First-principles data

When C₈H₉Cl₂NO₄ [P1̄] is calculated with r2SCAN+rVV10, the nearest neighbours (H–O) is 0.99 Å, the nearest neighbours (H–N) is 1.03 Å, the nearest neighbours (C–H) is 1.09 Å, the nearest neighbours (C–O) is 1.22 Å, the nearest neighbours (C–C) is 1.36 Å and the nearest neighbours (C–Cl) is 1.72 Å.
We ran DFT (r2SCAN) on Sc₄Rh₅Ga [P4/mmm] and found that its colour CIELAB (L*) is 73, its colour CIELAB (a*) is 3, its colour CIELAB (b*) is 14 and its colour CIELAB (C*) is 15.